CdPbPo$_2$ in P2$_1$2$_1$2$_1$, orthorhombic | HSE06 | theoretical least direct gap: 0.97 eV
CdCl2-type NiCl$_2$ | r2SCAN | largest atomic moment: 1.59 μB | magnetisation: 0.00 T | lead of parallel spins over the best other order: -1 meV per magnetic atom [expt.: ordered moment 2.11 μB (CdCl2 type, for Ni)]
ZnNi4O8 in C2/m | r2SCAN+U | density: 5.31 g/cm³ | states at Fermi level: 0.251 per eV per atom
Cs$_2$Cr$_2$Cl$_5$F in Cc, monoclinic | r2SCAN+U | largest atomic moment: 3.10 μB | magnetisation: 0.00 T | lead of parallel spins over the best other order: -10 meV per magnetic atom
AgCuO$_2$ in P2$_1$/c, monoclinic, spin-unpolarized | r2SCAN+rVV10 | density: 7.45 g/cm³ | cohesive energy: 3.77 eV/atom | states at Fermi level: 0.064 per eV per atom
ZrMn6Sn4Ge2 in P6/mmm | r2SCAN | largest atomic moment: 2.87 μB | magnetisation: 0.00 T | size of the spin polarisation at Fermi level: 0.0 % | lead of parallel spins over the best other order: -11 meV per magnetic atom
Na$_2$Hg$_2$O$_3$ in Imm2, orthorhombic | r2SCAN | theoretical band gap: 2.1 eV
Rb3TaTe5 in P-62m | r2SCAN+rVV10 | theoretical band gap: 0.0 eV